Relaxed structures from a DFT study of interstitial B at the 90° Shockley partial in C (Fd-3m)

They can include metastable forms and reference structures, such as a clean host or a free molecule. Learned potentials proposed many of the starting structures, and made any amorphous part.

The defect in the dipole's cell (BC576, charge -3), relaxed in r2SCAN:
577
Lattice="12.3639 -12.4029 0.0097 13.8274 12.4029 -0.0127 0 0 10.0687" pbc="T T T"
C 12.931 -10.566 0.02
C 14.339 -10.038 0.019
C 14.278 -8.496 0.012
C 11.371 -7.983 0.007
C 15.699 -7.967 0.009
C 11.344 -6.433 0.006
C 15.681 -6.447 0.007
C 12.796 -5.926 0.008
C 12.812 -4.383 0.009
C 17.124 -4.439 0.004
C 18.561 -3.963 0.009
C 14.27 -3.884 0.01
C 9.896 -3.836 0.004
C 18.573 -2.476 0.01
C 22.791 -2.373 0.015
C 9.957 -2.285 0.009
C 14.335 -2.343 0.012
C 15.792 -1.857 0.014
C 2.357 -1.815 0.019
C 11.47 -1.789 0.011
C 15.924 -0.308 0.025
C 24.07 -0.266 0.015
C 2.2 -0.247 0.04
C 11.624 -0.243 0.021
C 17.405 0.143 0.047
C 22.592 0.242 0.012
C 0.718 0.266 0.029
C 4.981 0.316 0.048
C 13.106 0.257 0.013
C 17.703 1.699 0.021
C 13.257 1.803 0.012
C 4.835 1.891 0.008
C 8.999 1.931 0.018
C 14.754 2.305 0.011
C 10.433 2.379 0.008
C 10.488 3.905 0.004
C 14.826 3.852 0.006
C 11.935 4.399 0.005
C 16.317 4.353 0.003
C 11.953 5.933 0.004
C 16.325 5.914 -0.001
C 13.4 6.443 0.002
C 17.795 6.438 -0.007
C 9.073 6.452 0.002
C 9.058 7.972 0.005
C 13.377 7.987 0.002
C 17.768 8.006 -0.007
C 10.481 8.493 0.005
C 14.817 8.506 0.001
C 14.751 10.053 0.004
C 11.834 10.564 0.005
C 8.775 0.448 0.175
C 7.274 0.459 0.843
C 20.336 0.306 0.931
C 6.948 1.944 1.139
C 7.662 -3.81 1.23
C 7.672 -2.231 1.203
C 21.849 -0.29 1.221
C 20.181 1.797 1.163
C 21.623 2.349 1.227
C 8.329 2.477 1.248
C 21.552 3.884 1.243
C 18.553 4.326 1.247
C 5.481 4.455 1.23
C 18.543 5.916 1.248
C 10.757 -10.574 1.271
C 12.18 -10.047 1.274
C 12.111 -8.502 1.269
C 16.424 -8.475 1.262
C 9.175 -7.983 1.26
C 13.543 -7.985 1.27
C 9.147 -6.426 1.259
C 13.519 -6.448 1.268
C 17.836 -6.446 1.253
C 19.281 -5.957 1.26
C 6.186 -5.935 1.258
C 10.608 -5.912 1.266
C 14.957 -5.941 1.267
C 19.273 -4.459 1.266
C 10.619 -4.358 1.267
C 14.968 -4.416 1.269
C 6.171 -4.347 1.253
C 12.095 -3.86 1.27
C 16.406 -3.932 1.267
C 20.69 -3.918 1.277
C 16.447 -2.418 1.272
C 20.641 -2.373 1.28
C 3.127 -2.323 1.275
C 12.161 -2.316 1.273
C 17.868 -1.97 1.272
C 4.587 -1.762 1.283
C 13.64 -1.818 1.273
C 22.033 -1.846 1.263
C 9.261 -1.737 1.251
C 17.95 -0.449 1.305
C 13.769 -0.269 1.276
C 4.437 -0.201 1.346
C 9.515 -0.188 1.314
C 15.241 0.22 1.276
C 2.893 0.291 1.309
C 10.97 0.284 1.288
C 24.742 0.259 1.267
C 11.103 1.833 1.272
C 15.447 1.768 1.269
C 2.715 1.853 1.272
C 12.569 2.329 1.27
C 16.998 2.257 1.266
C 4.102 2.4 1.261
C 17.05 3.819 1.259
C 12.64 3.873 1.264
C 8.347 3.962 1.255
C 9.785 4.432 1.258
C 14.109 4.377 1.263
C 9.794 5.946 1.258
C 14.127 5.924 1.26
C 15.589 6.437 1.257
C 11.23 6.452 1.26
C 11.208 7.985 1.26
C 15.564 7.993 1.258
C 12.637 8.504 1.259
C 17.019 8.525 1.255
C 12.573 10.048 1.259
C 13.993 10.572 1.261
C 13.854 12.143 1.264
C 19.243 -0.038 1.702
C 7.371 -0.158 2.318
C 6.207 2.469 2.436
C 12.926 -10.568 2.536
C 14.337 -10.038 2.537
C 9.92 -8.509 2.524
C 14.276 -8.499 2.53
C 11.366 -7.988 2.527
C 15.697 -7.976 2.526
C 6.929 -6.455 2.517
C 15.678 -6.455 2.525
C 11.34 -6.438 2.526
C 17.112 -5.954 2.519
C 8.399 -5.911 2.515
C 12.793 -5.93 2.528
C 17.113 -4.452 2.526
C 12.808 -4.387 2.529
C 8.397 -4.333 2.509
C 18.55 -3.988 2.526
C 14.264 -3.89 2.529
C 5.432 -3.819 2.518
C 9.889 -3.831 2.526
C 18.541 -2.517 2.54
C 14.325 -2.35 2.532
C 22.781 -2.366 2.521
C 9.94 -2.275 2.533
C 5.388 -2.221 2.513
C 15.772 -1.87 2.533
C 2.347 -1.817 2.53
C 11.462 -1.786 2.538
C 7.019 -1.697 2.45
C 15.881 -0.319 2.541
C 24.042 -0.268 2.51
C 2.187 -0.247 2.544
C 17.312 0.117 2.527
C 22.541 0.24 2.495
C 0.706 0.266 2.532
C 13.101 0.257 2.546
C 17.693 1.693 2.512
C 13.256 1.804 2.531
C 22.373 1.804 2.503
C 4.81 1.939 2.527
C 8.968 1.88 2.517
C 19.321 2.161 2.482
C 14.751 2.304 2.525
C 23.815 2.343 2.514
C 10.418 2.356 2.525
C 19.3 3.806 2.506
C 10.479 3.894 2.518
C 14.826 3.853 2.519
C 6.203 3.963 2.471
C 11.932 4.393 2.52
C 16.318 4.354 2.514
C 20.777 4.369 2.504
C 7.633 4.454 2.506
C 11.949 5.931 2.517
C 16.327 5.919 2.512
C 7.634 5.953 2.513
C 9.073 6.45 2.513
C 13.397 6.442 2.517
C 17.802 6.443 2.507
C 9.057 7.964 2.516
C 13.373 7.987 2.516
C 17.779 8.022 2.508
C 10.476 8.496 2.513
C 14.814 8.505 2.515
C 14.745 10.053 2.516
C 11.824 10.566 2.512
C 19.915 -1.971 2.635
C 11.614 -0.242 2.556
C 8.822 0.319 2.555
C 5.031 0.443 2.699
C 19.502 -0.524 2.971
C 6.521 0.453 3.378
C 18.066 -0.504 3.68
C 6.851 1.932 3.671
C 10.745 -10.582 3.79
C 12.174 -10.053 3.792
C 12.108 -8.506 3.788
C 16.422 -8.471 3.789
C 9.163 -8.004 3.781
C 13.542 -7.987 3.789
C 9.138 -6.438 3.777
C 13.519 -6.448 3.787
C 17.837 -6.449 3.774
C 19.279 -5.959 3.783
C 6.183 -5.938 3.774
C 10.605 -5.92 3.783
C 14.958 -5.94 3.786
C 19.276 -4.464 3.79
C 6.169 -4.35 3.774
C 10.617 -4.363 3.784
C 14.971 -4.413 3.789
C 20.714 -3.97 3.796
C 12.096 -3.862 3.788
C 16.41 -3.928 3.788
C 7.656 -3.812 3.767
C 20.685 -2.478 3.811
C 16.449 -2.411 3.794
C 3.116 -2.332 3.78
C 12.165 -2.317 3.793
C 7.664 -2.229 3.752
C 17.868 -1.981 3.786
C 22.056 -1.875 3.78
C 4.555 -1.764 3.778
C 13.647 -1.816 3.794
C 9.221 -1.738 3.812
C 13.784 -0.267 3.803
C 21.908 -0.303 3.759
C 4.287 -0.194 3.841
C 15.258 0.226 3.799
C 2.842 0.284 3.809
C 10.921 0.29 3.826
C 24.718 0.254 3.782
C 20.127 1.702 3.77
C 11.095 1.834 3.792
C 15.444 1.773 3.782
C 2.71 1.856 3.788
C 12.568 2.328 3.787
C 16.983 2.266 3.764
C 21.586 2.293 3.767
C 4.101 2.415 3.787
C 8.293 2.395 3.759
C 17.042 3.826 3.767
C 8.33 3.924 3.764
C 12.64 3.872 3.78
C 21.529 3.853 3.766
C 18.543 4.337 3.757
C 5.483 4.449 3.752
C 9.777 4.411 3.772
C 14.11 4.375 3.778
C 9.791 5.931 3.771
C 14.126 5.923 3.775
C 18.537 5.92 3.763
C 11.23 6.444 3.772
C 15.588 6.435 3.772
C 11.21 7.978 3.771
C 15.562 7.99 3.771
C 12.637 8.501 3.773
C 17.014 8.52 3.768
C 12.574 10.047 3.772
C 13.993 10.571 3.774
C 13.85 12.141 3.778
C 9.368 -0.193 3.861
C 20.43 0.157 3.864
C 6.428 -0.178 4.832
C 9.913 -8.522 5.042
C 14.278 -8.496 5.048
C 11.363 -7.992 5.045
C 15.699 -7.967 5.045
C 6.922 -6.462 5.034
C 11.339 -6.439 5.043
C 15.683 -6.445 5.044
C 8.394 -5.924 5.032
C 12.795 -5.927 5.046
C 17.119 -5.942 5.038
C 12.813 -4.382 5.048
C 17.13 -4.431 5.045
C 8.399 -4.346 5.025
C 14.276 -3.879 5.049
C 5.4 -3.848 5.032
C 9.893 -3.84 5.04
C 22.806 -2.394 5.038
C 5.34 -2.293 5.026
C 9.956 -2.286 5.046
C 11.471 -1.79 5.049
C 6.794 -1.724 4.962
C 15.981 -0.297 5.035
C 17.515 0.168 5.009
C 17.697 1.722 5.003
C 13.26 1.804 5.048
C 22.357 1.762 5.037
C 4.835 1.89 5.042
C 19.267 2.228 4.995
C 14.756 2.304 5.043
C 23.806 2.327 5.036
C 6.208 2.448 4.968
C 10.433 2.379 5.042
C 19.274 3.809 5.01
C 10.488 3.904 5.036
C 14.826 3.852 5.037
C 6.198 3.952 5.001
C 20.762 4.35 5.021
C 7.631 4.442 5.022
C 11.936 4.399 5.037
C 16.315 4.352 5.031
C 7.636 5.943 5.027
C 11.953 5.932 5.034
C 16.323 5.914 5.031
C 9.081 6.429 5.031
C 13.4 6.442 5.033
C 17.793 6.439 5.025
C 9.072 7.929 5.032
C 13.377 7.986 5.032
C 17.767 8.006 5.026
C 10.489 8.475 5.029
C 14.817 8.505 5.032
C 14.75 10.052 5.034
C 11.837 10.555 5.031
C 12.929 -10.568 5.052
C 14.338 -10.039 5.053
C 18.568 -3.952 5.05
C 18.592 -2.45 5.051
C 14.342 -2.335 5.054
C 20.021 -1.951 5.056
C 2.356 -1.816 5.05
C 15.81 -1.845 5.051
C 20.117 -0.498 5.092
C 24.04 -0.279 5.05
C 2.196 -0.248 5.07
C 11.626 -0.243 5.063
C 22.537 0.202 5.061
C 0.711 0.265 5.056
C 4.98 0.315 5.082
C 13.113 0.257 5.056
C 8.999 1.93 5.053
C 8.775 0.448 5.21
C 7.274 0.458 5.878
C 7.671 -2.232 6.237
C 19.602 0.149 6.245
C 6.948 1.943 6.174
C 10.761 -10.582 6.302
C 12.182 -10.049 6.305
C 12.113 -8.502 6.303
C 16.426 -8.473 6.296
C 9.154 -8.022 6.296
C 13.546 -7.982 6.304
C 9.131 -6.446 6.293
C 13.525 -6.44 6.303
C 17.839 -6.444 6.289
C 19.28 -5.958 6.298
C 6.181 -5.937 6.292
C 10.602 -5.923 6.3
C 14.969 -5.927 6.303
C 19.285 -4.459 6.302
C 10.615 -4.363 6.301
C 14.988 -4.393 6.305
C 6.168 -4.347 6.287
C 20.723 -3.989 6.3
C 12.098 -3.86 6.305
C 16.44 -3.895 6.304
C 7.66 -3.811 6.264
C 20.722 -2.516 6.293
C 16.503 -2.356 6.31
C 3.126 -2.323 6.309
C 12.166 -2.313 6.31
C 17.959 -1.876 6.308
C 22.107 -1.939 6.31
C 4.586 -1.762 6.316
C 13.656 -1.811 6.311
C 9.259 -1.738 6.285
C 13.803 -0.266 6.314
C 18.129 -0.322 6.321
C 9.514 -0.188 6.349
C 15.317 0.234 6.312
C 24.75 0.25 6.296
C 2.892 0.291 6.341
C 10.971 0.284 6.324
C 19.924 1.692 6.259
C 11.104 1.834 6.307
C 15.465 1.775 6.303
C 2.716 1.853 6.305
C 21.549 2.214 6.279
C 12.572 2.33 6.305
C 16.998 2.259 6.295
C 4.102 2.401 6.295
C 8.329 2.475 6.283
C 17.044 3.823 6.29
C 21.503 3.818 6.282
C 12.641 3.873 6.299
C 8.348 3.959 6.29
C 18.538 4.337 6.28
C 9.788 4.426 6.294
C 14.111 4.376 6.296
C 5.481 4.455 6.266
C 9.8 5.934 6.293
C 14.127 5.924 6.294
C 18.536 5.921 6.281
C 11.235 6.445 6.293
C 15.589 6.436 6.291
C 11.218 7.973 6.293
C 15.563 7.992 6.291
C 12.643 8.497 6.292
C 17.018 8.525 6.288
C 12.583 10.039 6.291
C 13.997 10.569 6.291
C 13.857 12.141 6.291
C 21.892 -0.444 6.417
C 4.435 -0.201 6.378
C 20.411 -0.447 7.285
C 7.37 -0.158 7.352
C 6.923 -6.459 7.547
C 8.394 -5.917 7.547
C 8.395 -4.335 7.541
C 5.387 -2.221 7.547
C 20.078 -1.938 7.517
C 7.018 -1.697 7.484
C 22.397 1.767 7.532
C 19.282 2.235 7.535
C 23.824 2.336 7.537
C 6.207 2.468 7.47
C 19.277 3.815 7.54
C 6.203 3.963 7.506
C 20.767 4.357 7.536
C 7.633 4.453 7.54
C 16.326 5.918 7.549
C 7.637 5.951 7.548
C 17.8 6.447 7.543
C 17.777 8.024 7.543
C 12.933 -10.566 7.567
C 14.341 -10.035 7.569
C 9.922 -8.516 7.553
C 14.281 -8.493 7.563
C 11.369 -7.988 7.558
C 15.704 -7.968 7.559
C 11.342 -6.437 7.558
C 15.689 -6.44 7.558
C 12.798 -5.924 7.56
C 17.128 -5.933 7.552
C 12.816 -4.38 7.561
C 17.143 -4.413 7.558
C 14.28 -3.874 7.562
C 18.589 -3.925 7.558
C 5.431 -3.818 7.552
C 9.888 -3.833 7.559
C 18.63 -2.396 7.56
C 22.82 -2.409 7.57
C 9.94 -2.275 7.566
C 14.35 -2.331 7.565
C 2.348 -1.818 7.565
C 11.465 -1.785 7.571
C 15.822 -1.836 7.569
C 15.991 -0.29 7.588
C 24.103 -0.278 7.562
C 2.189 -0.247 7.576
C 11.619 -0.242 7.586
C 17.524 0.184 7.621
C 22.671 0.198 7.577
C 0.712 0.265 7.565
C 8.822 0.319 7.589
C 13.117 0.259 7.576
C 17.705 1.728 7.584
C 13.263 1.805 7.565
C 4.81 1.939 7.561
C 8.968 1.88 7.552
C 14.761 2.305 7.562
C 10.419 2.356 7.561
C 10.48 3.894 7.556
C 14.828 3.853 7.556
C 11.933 4.393 7.557
C 16.317 4.353 7.553
C 11.951 5.929 7.555
C 9.082 6.436 7.553
C 13.399 6.44 7.553
C 9.075 7.937 7.553
C 13.376 7.984 7.552
C 10.497 8.47 7.559
C 14.815 8.504 7.551
C 14.748 10.052 7.551
C 11.853 10.55 7.554
C 5.03 0.443 7.733
C 6.521 0.453 8.412
C 20.575 0.198 8.575
C 20.175 1.733 8.722
C 6.851 1.932 8.705
C 10.766 -10.577 8.819
C 12.185 -10.048 8.823
C 12.115 -8.501 8.819
C 16.424 -8.467 8.822
C 9.173 -7.993 8.808
C 13.547 -7.982 8.82
C 9.143 -6.432 8.807
C 13.524 -6.442 8.818
C 17.842 -6.442 8.805
C 6.183 -5.934 8.807
C 10.608 -5.915 8.814
C 14.966 -5.931 8.817
C 19.283 -5.948 8.811
C 10.62 -4.361 8.815
C 14.983 -4.401 8.818
C 19.285 -4.445 8.816
C 6.169 -4.349 8.806
C 20.722 -3.95 8.812
C 12.099 -3.859 8.819
C 16.429 -3.908 8.817
C 7.657 -3.811 8.799
C 16.485 -2.382 8.822
C 20.707 -2.446 8.811
C 3.117 -2.332 8.816
C 12.168 -2.315 8.822
C 7.664 -2.228 8.784
C 17.923 -1.918 8.839
C 22.089 -1.877 8.824
C 4.555 -1.763 8.813
C 13.654 -1.812 8.822
C 9.221 -1.738 8.844
C 13.796 -0.265 8.826
C 22 -0.287 8.819
C 15.283 0.23 8.83
C 2.843 0.285 8.844
C 24.764 0.254 8.825
C 11.095 1.834 8.825
C 15.455 1.776 8.826
C 2.711 1.857 8.822
C 12.569 2.328 8.82
C 16.994 2.266 8.831
C 21.619 2.314 8.778
C 4.102 2.417 8.821
C 8.293 2.396 8.793
C 17.044 3.827 8.816
C 8.33 3.925 8.8
C 12.64 3.872 8.816
C 21.545 3.866 8.791
C 18.542 4.345 8.799
C 9.777 4.412 8.812
C 14.11 4.375 8.815
C 5.485 4.453 8.784
C 9.791 5.934 8.813
C 14.127 5.923 8.812
C 18.538 5.924 8.799
C 11.232 6.442 8.816
C 15.589 6.435 8.809
C 11.214 7.973 8.817
C 15.562 7.989 8.808
C 12.642 8.498 8.814
C 17.015 8.521 8.804
C 12.582 10.042 8.815
C 14.001 10.57 8.815
C 13.871 12.143 8.82
C 4.287 -0.193 8.876
C 9.368 -0.193 8.894
C 10.922 0.291 8.856
C 18.137 -0.425 8.955
B 19.744 -0.398 9.659
C 6.428 -0.178 9.866
C 19.96 -1.938 10.034
C 6.795 -1.723 9.996
C 19.353 2.237 10.021
C 6.209 2.45 10.002
C 19.296 3.812 10.038
C 6.199 3.955 10.034
C 9.928 -8.503 10.071
C 6.93 -6.451 10.064
C 8.402 -5.912 10.064
C 17.117 -5.944 10.067
C 8.402 -4.342 10.057
C 5.401 -3.848 10.067
C 5.34 -2.293 10.061
C 22.399 1.815 10.054
C 23.83 2.349 10.058
C 7.632 4.447 10.054
C 20.782 4.376 10.05
C 7.635 5.952 10.06
